## layered LiTiO₂ [R3̄m], (112̄0) facet, 7.2 Å film
GGA-PBEsol results
surface energy: 1.7 J/m2

## zinc-blende AlAs [F-43m]
PET-OMAD-S (machine-learned potential) results
shear modulus (Hill average): 36.60 GPa
Young's modulus (Hill average): 92.99 GPa
elastic constant C11: 99.95 GPa
elastic constant C12: 51.34 GPa
elastic constant C44: 48.16 GPa
Poisson's ratio (Hill average): 0.271
experimental value: shear modulus 44 GPa, Young's modulus 116 GPa, C11 119 GPa (zincblende, 298 K), C12 57.5 GPa (zincblende), C44 59.5 GPa (zinc blende, 300 K), Poisson's ratio 0.3 (zincblende)

## TiTa₂Ge₂Si₄ [C2], neutral tantalum vacancy, 27-atom cell
GGA-PBE results
density of states within about 0.4 eV of the Fermi level: 0.345 states/eV per atom

## Cu₃S₄ [Fd3̄m]
TPSS results
density of states within about 0.4 eV of the Fermi level: 0.802 states/eV per atom

## Fe2Pt3Pd3 [P4mm]
SevenNet-0 (machine-learned potential) results
formation energy: -0.1 eV/atom

## Sn₂GeSTe₂ [P3m1], germanium-site antimony, 1 in 4
GGA-PBEsol results
remark: doubtful: it includes the strain energy of another functional's geometry
substitution energy: 0.6 eV

## Mg₂Zn₄S₃Te₃ [P3m1], sulfur-site antimony (site 2 of 3), 1 in 9
GGA-PBEsol results
lattice constant a: 4.137 Å
lattice constant c: 20.43 Å
mean distance from the doped site to its 4 nearest neighbours: 2.664 Å
change in volume per atom: 1.984 %

## TiVSi₄ [P2/c], (001) facet, 5.8 Å film
MS2 results
work function: 4.7 eV